Within r²SCAN, Mg5ScPd3Zn3 (Imm2, #44) is found to have an average distance d_avg from Mg to the 8 nearest atoms of 2.790 angstrom.

Ba6Sr2MgCa3 (Imm2, #44) was studied in PBEsol, where its average distance d_avg from Mg to the 8 nearest atoms equals 3.771 angstrom.